Computed values

Task: estimate the DFT (r2SCAN) result for La on Si's site near the interface of nitrided SiO2 on the polar faces of 4H-SiC (2.9 Å into the 4H-SiC from interface 1, the Si face, (0001), of 4H-SiC against nitrided SiO2) (remark: one site in one model; one charge is only metastable).
Answer: transition level above valence band of 4H-SiC (+2/+1) -0.23 eV and transition level above valence band of 4H-SiC (+2/0) -0.05 eV